Calculated properties

## Zr<sub>4</sub>GeC<sub>2</sub>Bi (P-6m2)
r²SCAN results
zz component of the Bi electric-field-gradient tensor in its principal axis system: -56.3 ×10²¹ V/m²
EFG asymmetry parameter η at the Bi site: 0.00
Bi quadrupolar coupling magnitude: 574 MHz
frequency of the uppermost Bi NQR line: 95.7 MHz

## Ni5Al (C2/m)
r²SCAN results
zz component of the Al electric-field-gradient tensor in its principal axis system: -0.24 ×10²¹ V/m²
EFG asymmetry parameter η at the Al site: 0.44
Al quadrupolar coupling magnitude: 0.844 MHz
frequency of the uppermost Al NQR line: 0.244 MHz